Q: What does r2SCAN+rVV10 give for an inhibitor layer of aniline (bound by aniline + OH* → C6H6N* + H2O) on Cu$_2$O(100) with 5.6 bridging OH/nm² (model of native copper oxide) (1.43 nm² cell, 0.7 molecules per nm²)?
A: The average length of the N–Cu bonds anchoring the molecules to the surface is 1.89 Å, the mean Q$_{Bader}$ of a molecule's largest adsorbed fragment is -0.51 e and the change in the cell's dipole moment from the uninhibited surface (positive if its positive end points outward) is 0.05 e Å.